Calculated properties

OH-terminated m-ZrO₂(1̄11) (4.5 bridging OH nm⁻²), surface O atom (bonded to H and Zr, and to Ta of the adsorbate; donating an H bond to O; 0.9 Å above the adsorbate-free surface's top heavy atom) beside reacted Ta(NMe2)5 (turned into C10H31N5Ta (with H from the slab, on O)), areal coverage of 0.75 per square nanometer / r2SCAN on r2SCAN+rVV10 geometries (remark: other products may be lower) / atoms-in-molecules (AIM) charge on O in the ground state: -1.33 e / net Bader charge of the core-ionized oxygen atom, core-hole charge included: -0.87 e
diamond-cubic Ge (Fd-3m), Cu on Ge's site, at the measured lattice, charge -1, spin 1, about C3v symmetry, nucleus: Cu with 4 Ge at 2.31 to 2.35 Å, part of the defect and with the most spin / HSE (remark: transition-metal guests' couplings missed their lab check; the ground state is unsure; probably depends on the cell's size; sensitive to the k-mesh; rough, as it's sensitive to the k-mesh; the orbital term is left out, and may be large) / ⁶³Cu anisotropic hyperfine constant b (A∥ = a + 2b): -25.5 MHz
wurtzite AlN (P63mc), Ru on Al's site, charge +2, spin 1/2, about Cs symmetry, nucleus: Ru with 4 N at 1.86 to 1.96 Å, part of the defect and with the most spin / r2SCAN on HSE06 geometries / atomic spin population (Voronoi partitioning): 0.643 electrons
structurally distorted (100)-oriented cubic TaN with a bare surface, C atom (bonded to 3 H and C) of intact adsorbed Pt(MeCp)Me3, areal coverage of 0.65 per square nanometer / RPBE ΔSCF on r2SCAN+rVV10 geometries (remark: not checked against measurements; the thin slab distorts; the surface is metastable, as it has a lower form; partly dissociated, with a bond stretched by over 18%; the slab is probably too thin, so it may be 0.4 eV off; the hole is probably overscreened in this small cell) / core-level C 1s binding-energy shift (relative to C bonded to 3 H and C in gaseous Pt(MeCp)Me3, after adding the adsorbate-free surface's work function): -1.75 eV
fluorinated monoclinic-HfO₂(001) slab with 7.6 bridging F atoms/nm², recoil ejection of HfF2 from the surface, one trajectory at a recoil energy of 15.49 eV, collective outward-normal kick to HfF₂ including bridging ligands, 4 Hf-O and 2 F-Hf surface bonds, Hf 1.13 Å below the highest atom, 1.06 nm² cell, 0 K, departing species defined as the kicked atoms and any ligands hanging on them, excluding any that split off / r2SCAN molecular dynamics (remark: may be off, as the trajectory didn't conserve energy well) / rise of the leaving fragment at t = 15.17 fs: 0.55 Å / rise of the leaving fragment at t = 31.34 fs: 1.06 Å / rise of the leaving fragment at t = 49.08 fs: 1.55 Å / rise of the leaving fragment at t = 70.08 fs: 2.06 Å / rise of the leaving fragment at t = 94.08 fs: 2.51 Å / rise of the leaving fragment at t = 127.39 fs: 3.01 Å
Cl-passivated Ge(001)-(2×1), neutral Al atom on Ge's site, surface cell area 1.28 nm² / RPBE//r2SCAN+rVV10 (remark: r2SCAN+rVV10 missed its lab check) / layer-9-to-top-layer segregation energy, negative values favour segregation: -0.78 eV / E(layer 2) − E(layer 9): 0.11 eV / segregation energy from layer 9 to layer 3 (between dimer rows), negative if favorable: -0.16 eV / third-layer segregation energy under a dimer row, referenced to the ninth layer, negative if favourable: 0.20 eV / E(layer 4, between dimer rows) − E(layer 9): -0.08 eV / segregation energy from the ninth to the fourth atomic layer (under a dimer row), negative if favourable: 0.10 eV
CdS (F-43m), in shear on (111) along [1-10], other stresses relaxed / r²SCAN / deformation energy (38.5% strain in shear): 100.1 meV per atom
amorphous In-Ga-Zn-O (In:Ga:Zn = 1:1:2), O atom (neighbours Ga at 1.78 Å (which has 4 O), In at 2.05 Å (5 O), Zn at 2.10 Å (5 O)), quenched sample no. 5, free of defects, convolved with a 1 eV broadening function, energies calibrated on the observed peak of ZnO / r2SCAN with a full core hole (remark: such values missed their lab check; a learned potential made the glass) / O K-edge NEXAFS peak position (5th of 5): 545.4 eV
reaction MoCp2Cl2(g) + 2 chd(g) → Mo(s) + 2 C6H6(g) + 2 CpH(g) + 2 HCl(g), chd: 1,3-cyclohexadiene / rev-vdW-DF2 (remark: this method missed its lab check, putting depositions too far uphill) / E_elec(products) − E_elec(reactants): 0.83 eV / Gibbs free energy change at 200 °C for gaseous reactants and products each at 1 bar: -1.62 eV / Gibbs free energy change at 300 °C for gaseous reactants and products each at 1 bar: -2.06 eV / Gibbs free energy change at 400 °C for gaseous reactants and products each at 1 bar: -2.50 eV
amorphous In-Ga-Zn-O (In:Ga:Zn = 3:1:1), O atom (bonded to 1 In, 1 Ga and 1 Zn; 2.58 Å from the defect) at interstitial H (charge -1; as H on metal; nearest metals In at 1.9 Å, In at 2.0 Å, Zn at 2.7 Å, Ga at 2.9 Å and In at 3.4 Å) / r²SCAN (remark: not checked against measurements; a learned potential made the glass; usually not the lowest form at this charge; without the cell's charged background, about 0.2 eV higher per unit of positive charge; with the core hole its sign may differ) / initial-state oxygen 1s core-electron binding energy minus its mean value in the film without defects: 0.18 eV / initial-state O 1s core-level shift (CLS) from the same atom's binding energy in the pristine structure: 0.19 eV
bare Al(111), band of the Al-O stretch of O bonded to Al and Mo (the higher in wavenumber of 2 such; one mode per cell) at the reacting site after the step MoO2Cl2 → MoO2Cl* + Cl*, 1.1 nm² cell / GGA-PBEsol (remark: the product may have lower forms) / average interatomic distance in the bonds that stretch: 1.810 Å
InGaZnO4 (P2/m), Al on Ga's site next to interstitial F, with its cations ordered, net spin 1 μB at charge 0 and 0 μB at charge -1 / HSE06 + one-dimensional multiphonon theory (remark: the carrier changes its orbital on the way; depends on where the coupling is taken; such values missed their lab check badly, and real capture can be far faster) / electron-capture cross section of the 0 charge state at 300 K, direct multiphonon process: 2.9e-17 cm² / electron-capture cross section of the 0 charge state at 150 K, direct multiphonon process: 2e-17 cm² / electron-capture cross section of the 0 charge state at 450 K, direct multiphonon process: 3.3e-17 cm² / electron trapping coefficient at 300 K via direct multiphonon emission, trap charge state 0 prior to capture: 6.8e-10 cm³/s / local Arrhenius activation energy of the electron-capture cross-section σn at about 300 K, trap charge 0 before capture: 0.01 eV